Formula, Case, Method, Remark, ε(+1/0) relative to the valence band maximum of bixbyite In₂O₃ [eV]
substitutional magnesium defect (Mg_In) near the interface of bixbyite In₂O₃(001) capped with amorphous Al₂O₃, "site in bixbyite In₂O₃, depth 3.8 Å, origin at interface 1", TASK, one site in one model; a metastable level in HSE06; involves a charge at which the stack's own anions bond to each other; the same calculation in HSE06 missed its lab check, 0.14